GaSe, sheet | r2SCAN+D3(BJ) | EA 3.50 eV
PtSSe, sheet | RPBE (remark: doubtful) | EA 3.95 eV
In2TeSe, sheet, 2L, parallel, top-layer Se over bottom-layer Te | optB88-vdW (remark: doubtful) | EA 3.90 eV
SnSSe, sheet, 2L, θ = 180°, Se atop S | PBE+D3(BJ) (remark: doubtful) | EA 5.74 eV
InGaS2, sheet, two layers, turned 180°, S over Ga | PBE+D3(BJ) (remark: doubtful) | EA 4.24 eV
WSeTe, sheet, 2L, θ = 180°, Te atop Se | rev-vdW-DF2 (remark: doubtful) | EA 4.68 eV
BiSbSeTe2, sheet | HSE06@PBE (remark: doubtful) | EA 4.47 eV
GaS, sheet | PBE+D4 | EA 3.72 eV